ωB97M-V//r2SCAN+rVV10 gives the reaction AlBr* + 2 F* → Al vacancy + AlF2Br(g) at a top Al atom (originally bonded to 3 O and 3 F) on fluorinated α-Al$_{2}$O$_{3}$(0001) with 15.3×10¹⁴ F/cm² (1.37 nm² cell) (remark: not checked against measurements) a ΔE$_{des}$ of the etch product of 3.55 eV. DD-r2SCAN gives O-site N in ferroelectric orthorhombic hafnium oxide (in its lowest form at each charge) (remark: not checked against measurements) a lowest principal value of the elastic dipole tensor for q = +1, E$_{F}$ = E$_{VBM}$ (positive = expansive) of 0.6 eV, an elastic dipole P$_{mid}$ (intermediate eigenvalue, positive for outward expansion of the crystal), charge +1, E$_{F}$ = VBM of 8.2 eV and a largest principal value of the elastic dipole tensor in charge state +1 with the Fermi level at the VBM (positive for lattice expansion) of 11.7 eV. CCSD(T)//ωB97X-D3(BJ) gives the removal of one bromine atom from an isolated MoCl$_{3}$Br molecule to leave MoCl$_{3}$ (remark: not checked against measurements; some of this molecule's thresholds have a large triples correction) a bond strength (BDE, 0 K) of 2.74 eV. r2SCAN+rVV10 predicts that the reaction O-H* + MoOF4 → O-MoF4(OH)* on a-Ta$_{2}$O$_{5}$ with a surface OH coverage of 4.7 per nm² (1.27 nm² cell) (remark: this method missed its lab check on barriers; a lower path may exist; a proton moves first, over the path's highest saddle; one patch of a glass that a learned potential made; other bonds change too; the slab has a lower form) has a transition-state energy (relative to the separated reactants, after a proton's move) of -1.41 eV. HSE06 (partly with r2SCAN force constants) + T-matrix and Boltzmann transport predicts that P on Sn's site in rutile SnO2 (P42/mnm) (charge +1, no free-carrier scattering, 1e20 defects/cm³) (remark: the same calculation in r2SCAN missed its lab check on dopants that give free carriers; the defect's scattering is probably a little low) has an avg. phonon-defect relaxation rate 1/τ$_{def}$ (f = 1.5 THz) of 0.95 ns⁻¹, an avg. phonon-defect relaxation rate 1/τ$_{def}$ (f = 2 THz) of 3.2 ns⁻¹, an avg. phonon-defect relaxation rate 1/τ$_{def}$ (f = 3 THz) of 33 ns⁻¹, an avg. phonon-defect relaxation rate 1/τ$_{def}$ (f = 4 THz) of 71 ns⁻¹, an avg. phonon-defect relaxation rate 1/τ$_{def}$ (f = 6 THz) of 110 ns⁻¹ and an avg. phonon-defect relaxation rate 1/τ$_{def}$ (f = 8 THz) of 120 ns⁻¹. r²SCAN gives an O vacancy near the interface of amorphous HfO2 on amorphous In3GaZn2O8 (2.9 Å into the amorphous In3GaZn2O8 from interface 1, total charge +1, reaction: H in the O vacancy → the vacancy + H on a nearby anion) (remark: one path at one site in one model; the products have a lower arrangement; only H's modes are counted; not checked against measurements) a ZPE correction to the forward barrier (H) of -0.047 eV, a ZPE(TS) − ZPE(initial state), D isotope of -0.034 eV, a zero-point energy correction to the reverse barrier for hydrogen of -0.172 eV, a zero-point contribution to the barrier of the back reaction with deuterium of -0.122 eV, a zero-point energy correction to the reaction energy, with hydrogen of 0.125 eV and a reaction ZPE change, products minus reactants, with D of 0.088 eV. PBEsol ΔSCF on r2SCAN+rVV10 geometries predicts that a surface Mo atom (bonded to O and 10 Mo, and to N of the adsorbate; 0.9 Å below the adsorbate-free surface's top heavy atom) beside intact adsorbed HfCp(NMe2)3 on O-covered Mo(110) (0.50 ML, threefold sites, 2×1) (coverage 0.89 per nm²) (remark: its lab check passed, but had no case like this; at best metastable, as a reacted form is lower) has a Mo 3d5/2 core-level binding energy relative to E$_{F}$ (calibrated against one experimental peak) of 228.09 eV and a ΔE$_{B}$(Mo 3d5/2) relative to the substrate line of 0.19 eV. G0W0@r2SCAN + r2SCAN relaxation energies gives Al-site vanadium in Al$_{7}$BN$_{8}$ (Cm, No. 8) (an ordered alloy, on the 4b site with 4 N neighbours at a mean 1.90 Å) (remark: less sure for a partly filled d or f shell; the host's gap may be too narrow; not converged with the cell's size; not checked against measurements) a (2+/1+) double donor level above the valence band of 2.45 eV. r2SCAN+rVV10//rev-vdW-DF2 gives H loss from CH$_{3}$CH* to give CH$_{3}$C* and H* on the Si-terminated (10$\bar{1}$1) facet of hexagonal-phase MoSi$_{2}$ (remark: the same calculation in rev-vdW-DF2 missed its lab check) an activation energy from the adsorbed reactant of 0.93 eV. ωB97X-D3(BJ) predicts that gaseous FeH(CO)4⁻ (singlet, anion of: tetracarbonylhydridoiron) has a zero-point vibrational energy (ZPVE) of 1.124 eV. RPBE ΔSCF on r2SCAN+rVV10 geometries gives a Zr atom (bonded to 4 Cl, and to 5 Cu of the surface) of intact adsorbed ZrCl4 on bare Cu(111) (coverage 1.14 per nm²) (remark: its lab check passed, but had no case like this; its calibration, in a metal, may not carry over; less sure for a transition metal in a compound) a Zr 3d5/2 core-level binding energy relative to E$_{F}$ (calibrated against one experimental peak) of 180.43 eV. B2GP-PLYP-D3(BJ)//ωB97X-D3(BJ) gives the gas-phase ion-pair formation e⁻ + CNMe → NMe⁺ (rearranged) + C⁻ + e⁻ (parent molecule: methyl isocyanide) (remark: not checked against measurements) a reaction threshold energy from thermochemistry at 0 K of 15.13 eV.